First-principles data

fcc silver, vacancy-mediated copper diffusion on the silver sublattice, path: the lowest for long-range travel
functional: r2SCAN meta-GGA
migration barrier: 0.62 eV